First-principles data

MACE-MPA-0 (machine-learned potential) gives Pt3Se4S4 [R3] (remark: doubtful: the cell and its end members may not have kept one structure) a mixing enthalpy with respect to R-3 Pt3Se8 and R-3 Pt3S8 of 19.84 meV/atom.